When monoclinic molybdenum dioxide (No. 14) is calculated with vdW-DF3-opt2, the spin moment of Mo is 0.00 μB.
When red bronze Mo3KO9 is calculated with optB88-vdW, the spin moment of Mo is 0.00 μB.
We ran vdW-DF2 on molybdenum diiodide (No. 64) and found that its spin moment of Mo is 0.00 μB.
We ran r²SCAN on molybdenum tribromide (No. 59) and found that its spin moment of Mo is 1.92 μB.
When delta-molybdenum mononitride (No. 186) is calculated with vdW-DF3-opt2, the spin moment of Mo is 0.00 μB.
We ran optB88-vdW on dimolybdenum nitride (No. 141) and found that its spin moment of Mo is 0.00 μB.
When molybdenum oxydichloride (No. 12) is calculated with PBE+D3, the spin moment of Mo is 0.00 μB.
We ran rVV10 on molybdenum pentafluoride (No. 12) and found that its spin moment of Mo is 0.46 μB.